Calculated properties

With PBE, we obtain for PdErGe in P6̄2m, hexagonal a calculated density of 10.02 g/cm^3, an E_compound − E_competing phases of 32 meV per atom and a DOS(EF) of 0.54 per eV per atom.

Calculations on elpasolite NpNaCs₂Cl₆ with r²SCAN+rVV10 yield a V/N of 32 Å³ per atom.

Calculations on K2TiS3 in C2/c with HSE06 yield a calculated VBM–CBM gap of 2.2 eV.

Calculations on ordered Cs₀.₅Rb₀.₅PaSe₃ in Fm3̄m, cubic with r2SCAN yield a calculated VBM–CBM gap of 1.1 eV.

With r²SCAN+U+V (U and V by linear response), we obtain for Sc2Te3 in Fddd (element: Sc) a maximum local magnetic moment (r2SCAN+U+V) of 0.00 Bohr magnetons.

Calculations on SBr₄Cl₂ in P1, triclinic with r²SCAN+rVV10 yield a calculated density of 3.34 g/cm^3, an E_compound − E_competing phases of 33 meV per atom and an E_coh of 1.77 eV/atom.

With r2SCAN, we obtain for quadruple perovskite Fe₄Cu₃CaO₁₂ in Im3̄, cubic a calculated density of 5.66 g/cm^3, an E_compound − E_competing phases of -11 meV per atom, an E_coh of 4.78 eV/atom and a DOS(EF) of 0.14 per eV per atom.

With r2SCAN, we obtain for Rh₃EuB₂H₂ in Cmmm, orthorhombic a total magnetic moment per atom of 0.9 μB/atom.

With r2SCAN, we obtain for OsGaSr₂O₆ in I4/m, tetragonal a ΔEf of -2.3 eV/atom.

With r²SCAN+U, we obtain for Cr₂RbF₆ in P2₁2₁2₁, orthorhombic a V/N of 17 Å³ per atom.

Calculations on CaAgP in P-62m with HSE06 yield a calculated minimum vertical gap between the valence and conduction bands of 0.15 eV.

Calculations on BaLi₂Te₂ in Pnma, orthorhombic with r²SCAN+rVV10 yield a calculated density of 4.68 g/cm^3, an E_compound − E_competing phases of 17 meV per atom and an E_coh of 3.63 eV/atom.

With HSE06, we obtain for Ga(OH)F2 in C2/c a calculated minimum vertical gap between the valence and conduction bands of 5.88 eV.

Calculations on InIr in P6₃/mmc, hexagonal with PBE yield a ΔEf of 0.1 eV/atom.

With r²SCAN+rVV10, we obtain for Cs3RbI4 in Pm-3m a shear modulus of 5 GPa and a Young's modulus (Y) of 13 GPa.

Calculations on TlOsOBr4 in C2/m with vdW-DF3-opt2 yield a calculated density of 7.08 g/cm^3, an E_compound − E_competing phases of -39 meV per atom and a DOS(EF) of 0.46 per eV per atom.